Computed values

Calculations on the band of the O-H stretch of OH bonded to Si (3 modes per cell) on silylated α-cristobalite SiO2(101) (OSiMe3 coverage 2.4 nm⁻², OH coverage 2.4 nm⁻²) (computational cell 1.6 nm² in area) with r²SCAN+rVV10 (remark: not checked against measurements; one of several forms of this termination) yield an infrared intensity per cell for polarization perpendicular to the surface of 18 km/mol.
Calculations on the band of the N-N stretch of NH2 bonded to N and Ru (mixed with the skeletal bend at Ru bonded to N and 9 Ru; one mode per cell) at the reacting site after the step N2H4 → NHNH2* + H* (N2H4 dissociates at a bond to H) on bare Ru(0001) (1.0 nm² cell) with GGA-PBEsol (remark: not checked against measurements; the product may have lower forms) yield an infrared intensity per cell for polarization perpendicular to the surface of 6.7 km/mol.
Calculations on the band of the rock of SiH3 bonded to Ge (2 modes per cell) at the reacting site after the step SiH3CH3(g) → SiH3* + CH3* (at the two atoms of one dimer (bare Ge and bare Ge)) on otherwise H-terminated Si(001)-2×1 (computational cell 2.4 nm² in area) with GGA-PBEsol (remark: not checked against measurements; the product may have lower forms) yield an infrared intensity per cell for polarization perpendicular to the surface of 0.6 km/mol.
With GGA-PBEsol, we obtain for the band of the antisymmetric deformation of CH3 bonded to C (mixed with the umbrella of CH3 bonded to O; antisymmetric deformation of CH3 bonded to O; 5 modes per cell) at the reacting site after the step N-H* + Hf(MeCp)2Me(OMe) → N-Hf(MeCp)2(OMe)* + CH4 on β-Si3N4(0001) functionalized with NH2 at 6.0/nm² and NH at 6.0/nm² (computational cell 1.5 nm² in area) (remark: not checked against measurements; the product may have lower forms; rough, from few k-points) an IR intensity per cell summed over both in-plane directions of 35 km/mol.
With GGA-PBEsol, we obtain for the band of the skeletal bend at Hf bonded to three N and O (mixed with the motion of the slab's own bonds; Hf-O stretch of O bonded to Ge and Hf; one mode per cell) at the reacting site after the step O-H* + Hf(NEtMe)4 → O-Hf(NEtMe)3* + HNEtMe on 2×1-reconstructed (100) face of germanium with each row consisting of identically oriented OH–Ge–Ge–H dimers (computational cell 1.3 nm² in area) (remark: not checked against measurements; the product may have lower forms) an infrared intensity per cell for polarization perpendicular to the surface of 1.6 km/mol.
Calculations on the band of the symmetric Mo-O stretch of O bonded to Hf and Mo (mixed with the skeletal bend at Hf bonded to seven O; one mode per cell) at the reacting site after the step O-H* + MoO2Cl2 → O-MoO2Cl* + HCl on hydroxylated m-HfO2(-111) (2.3 terminal OH and 2.3 μ-OH per nm²) (computational cell 1.3 nm² in area) with r²SCAN+rVV10 (remark: not checked against measurements; the product may have lower forms) yield an infrared intensity per cell for polarization perpendicular to the surface of 63 km/mol.
With rev-vdW-DF2, we obtain for the band of the wag of SH2 bonded to Zn (mixed with the bend of SH bonded to Zn; rock of SH2 bonded to Zn; the higher in wavenumber of 2 such; one mode per cell) on ZB ZnS(110) at a coverage of 1 H2S per top-layer Zn (2/3 as H2S*, 1/3 as SH* + H*) (computational cell 1.2 nm² in area) (remark: not checked against measurements) an infrared intensity per cell for polarization perpendicular to the surface of 0.0 km/mol.